When a Zn atom (bonded to 4 O at 1.85 to 2.10 Å) in a-InGaZnO₄ (low density, 5.24 g/cc) (defect-free quenched configuration #4) is calculated with r²SCAN with semicore states (remark: such values missed their lab check; a learned potential made the glass), the ⁶⁷Zn quadrupole coupling C_Q (eQV_zz/h) is 29.5 MHz.